DFT results

Calculations on a surface O atom (bonded to 2 Si, and to Mo of the adsorbate; 0.5 Å below the adsorbate-free surface's top heavy atom) beside intact adsorbed MoOCl4 on dehydrated amorphous SiO₂ with strained, exposed Si sites and 1.4 free OH/nm² (adsorbed at a surface density of 0.69 × 10¹⁴ per cm²) with r2SCAN+rVV10 (remark: one small patch, and a learned potential made the glass; the surface is metastable, as it has a lower form; at best metastable, as a reacted form is lower) yield a shortest bond length O-Si of 1.67 Å, a longest bond length O-Si of 1.90 Å and a bond length O-Mo (to the adsorbate) of 2.25 Å. With DFT (r2SCAN), we obtain for an Cu atom dissolved interstitially in amorphous Ta₂N (largest interstitial voids as initial sites, relaxed, arithmetic mean over sites) (remark: a learned potential made the glass) a Bader charge of Cu (at the easiest hop's saddle) of -0.64 e, a Bader volume of Cu (at the easiest hop's saddle) of 15.0 Å³, a magnetic moment of Cu (at the easiest hop's saddle) of 0.0 μB and a distance from Cu to its nearest atom (at the easiest hop's saddle) of 2.14 Å. Calculations on Zn and Hf co-doped wurtzite AlN (4.17% and 4.17% of cation sites, respectively) (fully relaxed Al₄₄Zn₂Hf₂N₄₈ supercell, one special quasi-random structure) with DFT (PBEsol) (remark: not checked against measurements) yield a lattice constant a of 3.139 Å and a lattice constant c of 5.003 Å. With DFT (r2SCAN), we obtain for CaNi2Ge2 (space group I4/mmm) a lattice constant a of 4.048 Å and a lattice constant c of 9.981 Å.